DFT results

Task: estimate the PBEsol result for Ti₂NbSn (Fm-3m) (wavelength: 633, thickness: 10).
Answer: least plasma energy over polarisations 3.77 eV, ratio of the second-greatest to the greatest of the three principal plasma energies 1, reflectance at 633 nm 59 %, plasmonic quality −ε1/ε2 at 633 nm 0.00, lightness L* 80 and redness a* 0.00